Computed values

Crystal  Symmetry  Case  Functional  Remark  Valence band maximum below the vacuum level [eV]
FeBi2HfO6  P21/c  (010) surface, 6.0 Å film  PBEsol  -  4.45
(100) Sr2HgAsSb surface  Cmc2_1  film 9.2 angstroms in thickness  sX-LDA  -  4.61
Sn2ZnO3  Pmn2_1  sheet, 2-layer-thick film  HLE16  -  5.93
(11-20) ordered Sc2CS0.5Se0.5 surface  P-6m2  film 5.2 angstroms in thickness  PBEsol  -  4.01
(110) RbAlS2 surface  Ama2  film 7.8 angstroms in thickness  N12  -  5.08
NaBeP  P-6m2  (11-20) surface, 20.1 Å film  LDA  -  4.16
(100) SbAlTe3 surface  P-1  film 8.1 angstroms in thickness  LDA  -  5.21
(10-10) ordered MgSe0.5Te0.5 surface  R-3m  film 10.4 angstroms in thickness  r2SCAN  -  4.48
ordered GaTe0.5S0.5  -  sheet  r2SCAN  doubtful  5.08
CaLa2ThN4  I4/mmm  (100) surface, 7.7 Å film  r2SCAN  -  2.88
(11-20) RbAlSbH surface  R3m  film 13.1 angstroms in thickness  TASK  -  3.71
Ga2BAs2Sb  Imm2  (100) surface, 3.9 Å film  HSEsol+SOC  -  5.62
CuSnBiTe3  P21/m  (010) surface, 8.5 Å film  r2SCAN  -  4.84
(10-10) CsSnBi surface  P6_3mc  film 4.0 angstroms in thickness  r2SCAN  -  3.93
(11-20) CsCaInBr6 surface  P312  film 3.6 angstroms in thickness  HSE06  -  7.18
(101) CsSrBi surface  P4/nmm  film 9.6 angstroms in thickness  SCAN+rVV10  -  2.76
Mg2Cd3Se2Te3  Imm2  (100) surface, 6.7 Å film  HISS  doubtful: the cells may differ in a second way, such as a distortion that only some of them made, so their differences needn't come from the stated change  6.11
(010) YWN3 surface  Ama2  film 14.5 angstroms in thickness  HSE06  -  5.44
CaLa2ZrO6  P21/c  (010) surface, 9.0 Å film  SG4  -  5.13
(110) RbAgC2 surface  P4/mmm  film 9.5 angstroms in thickness  r2SCAN  -  5.04
MgZn2O3  Cc  (010) surface, 9.6 Å film  HSE06  -  6.59
(110) NaTl2AlF6 surface  Fm-3m  film 5.9 angstroms in thickness  vdW-DF3-opt2  -  7.11
(11-20) ordered In0.4Ga0.6P0.2Sb0.8 surface  R3m  film 8.7 angstroms in thickness  r2SCAN  -  4.92
(001) monazite-type lead selenate surface  -  film 7.0 angstroms in thickness  r2SCAN  -  7.80
(100) KInTe2 surface  I4/mcm  film 17.1 angstroms in thickness  HISS+SOC  -  5.91
(001) Cu2HfSSe2 surface  C2/m  film 6.6 angstroms in thickness  r2SCAN  -  4.46
(010) BaMg2S3 surface  Immm  film 12.9 angstroms in thickness  optB86b-vdW  -  4.88
UO3  P212121  (100) surface, 10.4 Å film  HSE06  -  7.93
Sn2PtS6  C2/m  sheet, 1L  HSE12  -  7.20
(110) Mg5ZnO6 surface  P-4m2  film 11.9 angstroms in thickness  HSE06  -  6.03
(11-20) BaPdO3 surface  P6_3mc  film 8.5 angstroms in thickness  HISS  -  6.88
Pb3S2Br2  C2/m  (001) surface, 7.6 Å film  sX-LDA  -  6.07